{"formula": "the reaction Ir(acac)(CO)2* + O* → Ir(acac)(CO)* + CO2* on Ir(111) precovered with 7.4 O per nm²", "case": "1.61 nm² cell, acac: acetylacetonate", "xc": "rev-vdW-DF2", "remark": "this method missed its lab check on clean surfaces' barriers; the barrier may be too low, as DFT didn't follow the whole path", "activation barrier with respect to the separately adsorbed reactants [eV]": 1.72}
{"formula": "CHCCHO* + O* → CHCCO* + OH* on Rh(100)", "xc": "RPBE//rev-vdW-DF2", "activation barrier with respect to the separately adsorbed reactants [eV]": 0.83}